DFT results

Task: estimate the r2SCAN+rVV10 and r2SCAN result for Y₂CdS₄ thiospinel.
Answer: α_e 1.02, electron polaron binding energy E_p 39 meV, e⁻ polaron eff. mass 0.32 mₑ, hole Fröhlich coupling constant 1.97, stabilisation energy of the hole polaron 76 meV and polaron-renormalised hole mass 1.7 mₑ

Q: What does HSE06 + spin-orbit coupling give for hole transport in GaMoO₄F [P4/nmm]?
A: The Seebeck coefficient α for a doping density of 1e+18/cm³ at 900 K is 771 μV K⁻¹, the Seebeck coefficient α for a doping density of 1e+19/cm³ at 900 K is 573 μV K⁻¹, the Seebeck coefficient α for a doping density of 1e+20/cm³ at 900 K is 376 μV K⁻¹ and the Seebeck coefficient α for a doping density of 1e+21/cm³ at 900 K is 193 μV K⁻¹.